{"compound": "GdRaSi₄N₇", "space_group": "P6₃mc", "method": "r2SCAN", "conduction-band effective mass [m_0]": 0.48}
{"compound": "BiCO3", "space_group": "R-3m", "method": "r2SCAN+rVV10", "conduction-band effective mass [m_0]": 0.42}
{"compound": "HfGaInF₆", "space_group": "C2", "method": "r2SCAN", "conduction-band effective mass [m_0]": 1.60}
{"compound": "C10H4ClMnO4S", "space_group": "P-1", "method": "r2SCAN+rVV10", "conduction-band effective mass [m_0]": 15.00}
{"compound": "ZnMgS₂", "space_group": "Pna2₁", "method": "r2SCAN", "conduction-band effective mass [m_0]": 0.26}
{"compound": "C6H11BrN2O", "space_group": "P-1", "method": "r2SCAN+rVV10", "conduction-band effective mass [m_0]": 14.00}
{"compound": "Na3WN3", "space_group": "Cc", "method": "r2SCAN", "conduction-band effective mass [m_0]": 0.83}
{"compound": "PbCaTeO₆", "space_group": "P312", "method": "r2SCAN", "conduction-band effective mass [m_0]": 0.44}
{"compound": "AuInSe2", "space_group": "C2", "method": "r2SCAN+rVV10", "conduction-band effective mass [m_0]": 0.36}
{"compound": "CsSc(SeO3)2", "space_group": "Pnma", "method": "r2SCAN", "conduction-band effective mass [m_0]": 2.70}
{"compound": "Lu2TiO5", "space_group": "Pnma", "method": "r2SCAN", "conduction-band effective mass [m_0]": 2.50}
{"compound": "LiIO4", "space_group": "P21/c", "method": "r2SCAN", "conduction-band effective mass [m_0]": 0.73}